First-principles data

Crystal; Symmetry; System; Functional; Remark; Maximum zone-center phonon frequency (no LO-TO splitting) [cm⁻¹]
gamma-titanium monoaluminide; P4/mmm; -; HSE06; without LO-TO splitting; 298
MgYSn2 intermetallic; P4/mmm; shear strain of +0.75% between the [001] and [110] directions; r2SCAN; without LO-TO splitting; 208
Zn2SnTe2Se2; P2; pressure: 2 GPa; N12; without LO-TO splitting; 220
Zr2Co2Ag intermetallic; Immm; with the lattice vectors of Zr2Co2Cu; PET-OMat-S (machine-learned potential); without LO-TO splitting; 304